Computed values

According to r²SCAN with HSE06 band edges, H at an interstitial site (H<sub>i</sub>) in Y<sub>2</sub>Mo<sub>3</sub>O<sub>12</sub> (#32) (at the chemical potential limit most favorable to the defect) has a formation energy with Fermi level at valence band top (charge +1) of -2.40 eV, a formation energy with Fermi level at valence band top (charge 0) of 1.74 eV and a formation energy with Fermi level at valence band top (charge -1) of 6.17 eV.

At the r²SCAN with HSE06 band edges level, a K atom occupying a Ba lattice site (KBa) in Ba<sub>2</sub>CaWO<sub>6</sub> (#87) (at the chemical potential limit most favorable to the defect) shows a formation energy with Fermi level at valence band top (charge +1) of 0.69 eV, a formation energy with Fermi level at valence band top (charge 0) of 1.13 eV and a formation energy with Fermi level at valence band top (charge -1) of 2.09 eV.

According to r²SCAN with HSE06 band edges, F on S's site in Cu6As4S9 (P1) (site 1a at 0.25 0.49 1.01, in the growth that favours it most) (remark: further charges may be stable) has a formation energy with Fermi level at valence band top (charge +1) of 2.07 eV, a formation energy with Fermi level at valence band top (charge 0) of 1.50 eV and a formation energy with Fermi level at valence band top (charge -1) of 1.80 eV.

At the r²SCAN with HSE06 band edges level, S on the Cd site (SCd) in Cd<sub>4</sub>BeS<sub>5</sub> (#82) (at the chemical potential limit most favorable to the defect) (remark: further charges may be stable) shows a formation energy with Fermi level at valence band top (charge +3) of 1.06 eV, a formation energy with Fermi level at valence band top (charge +2) of 0.88 eV, a formation energy with Fermi level at valence band top (charge +1) of 1.10 eV, a formation energy with Fermi level at valence band top (charge 0) of 1.80 eV, a formation energy with Fermi level at valence band top (charge -1) of 3.80 eV and a formation energy with Fermi level at valence band top (charge -2) of 5.76 eV.

According to r²SCAN+rVV10 with HSE06 band edges, interstitial Sb (Sb<sub>i</sub>) in Al<sub>2</sub>SbAs (#122) (at the chemical potential limit most favorable to the defect) (remark: further charges may be stable) has a formation energy with Fermi level at valence band top (charge +3) of 2.62 eV, a formation energy with Fermi level at valence band top (charge +2) of 2.90 eV, a formation energy with Fermi level at valence band top (charge +1) of 3.15 eV, a formation energy with Fermi level at valence band top (charge 0) of 4.14 eV, a formation energy with Fermi level at valence band top (charge -1) of 5.05 eV and a formation energy with Fermi level at valence band top (charge -2) of 7.46 eV.

At the r²SCAN+rVV10 with HSE06 band edges level, a Ca-site vacancy (VCa) in Ca<sub>3</sub>In<sub>2</sub>As<sub>4</sub> (#58) (4g (0.28, 0.2, 0), in the defect's most favourable growth limit) shows a formation energy with Fermi level at valence band top (charge 0) of 1.80 eV, a formation energy with Fermi level at valence band top (charge -1) of 1.81 eV and a formation energy with Fermi level at valence band top (charge -2) of 1.85 eV.

At the r²SCAN with HSE06 band edges level, a Mg atom occupying a Dy lattice site (MgDy) in Ba<sub>2</sub>DySbO<sub>6</sub> (#225) (at the chemical potential limit most favorable to the defect) shows a formation energy with Fermi level at valence band top (charge +2) of -0.26 eV, a formation energy with Fermi level at valence band top (charge 0) of 0.92 eV and a formation energy with Fermi level at valence band top (charge -1) of 1.76 eV.

According to r²SCAN+rVV10 with HSE06 band edges, Au on the K site (AuK) in K<sub>2</sub>Au<sub>2</sub>SnS<sub>4</sub> (#2) (most favourable growth environment for this defect, position 2i, (x, y, z) = (0.21, 0.19, 0.58)) has a formation energy with Fermi level at valence band top (charge +1) of 0.90 eV, a formation energy with Fermi level at valence band top (charge 0) of 1.04 eV, a formation energy with Fermi level at valence band top (charge -1) of 3.17 eV and a formation energy with Fermi level at valence band top (charge -2) of 4.79 eV.